compound, space group, system, theory, result
Si2GeSn, Pmm2, +1.5% shear strain between [100] and [001], PBEsol, lowest optical phonon at the zone centre (negative if imaginary) 71.81 cm⁻¹
phenacite-type Ge3N4, -, uniaxial [0001] strain of +2%, HSE06@PBE, theoretical smallest direct gap 3.206 eV